DFT results

We ran RPBE//r2SCAN+rVV10 on a neutral Te atom on Si's site in Cl-covered Si(001)-2×1 (2.36 nm² cell) (remark: r2SCAN+rVV10 missed its lab check) and found that its segregation energy from layer 9 to layer 2, negative if favorable is -0.36 eV, its E(layer 3, between dimer rows) − E(layer 9) is -0.06 eV, its segregation energy from the ninth to the fourth atomic layer (between the dimer rows), negative if favourable is -0.15 eV, its segregation energy to the 4th atomic layer from the 9th, under a dimer row (negative = energetically favored) is 0.00 eV, its segregation energy from the ninth to the sixth atomic layer, negative if favourable is 0.02 eV and its segregation energy from the ninth atomic layer to the top atomic layer, with that site's Cl gone to the gas as ½ Cl2 (negative if favourable) is -0.28 eV.
We ran RPBE on rescaled PBEsol geometries on the [-12-10] step on the (10-10) surface of Ru (No. 194) (monolayer-high step on the unreconstructed (30-31) vicinal surface, 12.7 Å wide terraces with closely spaced top two planes, PBEsol minimum-energy edge termination with 8-fold coordinated Ru as its least coordinated atom) (remark: the same calculation in r2SCAN+rVV10 missed its lab check) and found that its E_step per period along the step is 219 meV and its E_step per unit length is 80.2 meV/Å.
When the reaction HCl(g) → HCl(surface, split or whole) on amorphous HfO2 with 6.7 OH/nm² after adsorption of 3.3 HCl/nm² (periodic surface cell, 1.20 nm² in area) is calculated with rev-vdW-DF2//r2SCAN+rVV10 (remark: not checked against measurements; a rebuilt layer, which a real surface needn't reach; one patch of a glass that a learned potential made), the average ΔE of reaction over the coverage range from zero to the present coverage is -1.29 eV and the mean energy change of the reaction on going from 1.7 nm⁻² to this coverage is -1.21 eV.
We ran rev-vdW-DF2 on the reaction MoCpN* → MoN* + (Cp)* on Mo(111) (remark: this method missed its lab check; DFT didn't follow the whole path) and found that its activation energy from the adsorbed reactant is 0.99 eV.
When Ir(CH2CHCH2)(CO)3 adsorbed on Ir(111) is calculated with r2SCAN+rVV10//rev-vdW-DF2 (remark: the same calculation in rev-vdW-DF2 missed its lab check; a bond is so stretched that an adsorbate may be little more than its pieces; a ligand is bound by another atom than usual; some starts fell apart, so it may be short-lived), the binding energy to the surface (negative if bound) is -4.57 eV and the E_f (vs. Ir(s), CH4(g), H2O(g), H2(g)) is 6.33 eV.
We ran PBEsol on the Sc adatom on Al/Sc-terminated C15 Al2Sc(110) (lowest-energy termination, no surface reconstruction) (remark: not checked against measurements; its lowest form is Sc on Al's site plus Al adatom; uses lower magnetic states in which it wasn't relaxed; this ideal face wouldn't be stable in equilibrium) and found that its effective energy of formation at 300 °C with respect to the bulk stoichiometric crystal is 0.68 eV.
We ran r2SCAN-D4/SMD//B3LYP-D4 with no outer waters on the aqueous conversion of [Cd(OH)2(H2O)3] (distorted square pyramidal, singlet) to [Cd(OH)2(H2O)2] (seesaw, singlet) (balanced by liquid water) (remark: not checked against measurements) and found that its standard Gibbs energy difference (products − reactants) at 25 °C is -0.5 kJ/mol.
When the reaction O-H* + O-InMe2* → (O)2InMe* + CH4 (later ligand exchange; following O-H* + InMe3 → O-InMe2* + CH4; the grafted In is bonded to one O and one OH of the surface) on hydroxylated rutile-SnO2(110) carrying 4.7 terminal OH nm⁻² and 4.7 bridging OH nm⁻² (slab model with a 1.29 nm² lateral cell) is calculated with r2SCAN+rVV10 (remark: sensitive to the slab's thickness), the d(H–C) at the TS (bond formed) is 1.43 Å, the d(In–O) at the TS (bond formed) is 3.06 Å, the transition-state interatomic distance of the O–H bond broken in the reaction is 1.19 Å, the transition-state interatomic distance of the In–C bond broken in the reaction is 2.39 Å and the νi(TS), lower bound is 957 cm-1.